Computed values

We ran r²SCAN on Ca2Rh5B4(010) surface [No. 69] (a half-occupied layer of Ca2Rh termination above 2 B) and found that its workfunction is 3.15 eV. We ran HSE06 on Pt2Se3S [P-3m1] and found that its calculated monolayer bandgap E_g is 2.04 eV. We ran r2SCAN+U on MnFeSi2O6(001) surface [No. 15] (O termination above O and O) and found that its local moment on the iron atoms nearest the surface is 3.33 μB and its local moment on the manganese atoms nearest the surface is 4.11 μB. When the O_i defect in Mg2GeO4 [No. 62] is calculated with r2SCAN with HSE06 band edges, the E_ZPL (hole capture, initial charge -2) is 3.65 eV, the relaxation energy E_rel (hole capture, initial charge -2) is 1.43 eV, the average phonon energy for hole capture in charge state -2 is 49 meV, the lower limit of the Huang-Rhys parameter for hole capture at q = -2 is 29.3, the classical NMP hole-capture barrier (initial charge state -2) is 0.86 eV and the peak emission energy E_em for hole capture at charge -2 (if radiative) is 2.22 eV. We ran r2SCAN+U on Tl2Nb6VCl18(01-12) surface [No. 148] (Tl termination above Cl) and found that its γ_surf is 0.21 J m⁻². When the (110) surface of stannite Cu2MnSnSe4 [I-42m] (ending in 0.5 Se (out of Cu2Se2) over MnSnSe2 and, on the other side, ending in Cu2Se1.5 (out of Cu2Se2) over MnSnSe2) is calculated with r²SCAN, the average surface energy is 0.52 J m⁻² and the average tensile surface stress (τ_11 + τ_22)/2 is 0.7 N/m. When Mg on Al's site in InAlO3 [P63/mmc] (in the growth that favours it most) is calculated with r2SCAN with HSE06 band edges (remark: further charges may be stable), the defect formation energy with E_F halfway between the VBM and CBM is 0.72 eV. We ran r²SCAN on the (0001) surface of γ-MoC [P-6m2] (ending in half a plane of C over Mo) and found that its mean in-plane tensile surface stress is 0.6 N/m. When Ag2FeSnSe4(100) surface [No. 31] (a half-occupied layer of Ag2Se2 termination above FeSnSe2, from the bulk band edges) is calculated with HSE06, the EA is 5.02 eV. We ran r²SCAN on SmRh3B(110) surface [No. 221] (a half-occupied layer of Rh termination above SmRhB) and found that its mean in-plane tensile surface stress is 2.0 N/m. We ran r²SCAN on AgHgPS4(10-1) surface [No. 7] (a half-occupied layer of S termination above 2 S, from the bulk band edges) and found that its EA is 4.11 eV. We ran r2SCAN with HSE06 band edges on Pr on Mg's site in clinoenstatite (MgSiO3) [P21/c] (site 4e at 0.24 0.01 0.46, in the growth that favours it most) and found that its defect formation energy with E_F halfway between the VBM and CBM is 0.67 eV. We ran r²SCAN on Ca3TaO6(21-31) surface [No. 148] (O termination above O and CaO2) and found that its workfunction is 4.27 eV. We ran r²SCAN on SrIrIn6(011) surface [No. 51] (In termination above In and SrIn2) and found that its workfunction is 3.66 eV. When the neutral v_Ba defect in BaV3O8 [No. 11] (Ba-rich) is calculated with r2SCAN+U, the total magnetic moment change ΔM is 0.0 μB. When Na2Ga2GeSe6(100) surface [No. 43] (Se termination above Na, from the bulk band edges) is calculated with HSE06, the VBM depth below vacuum is 6.49 eV.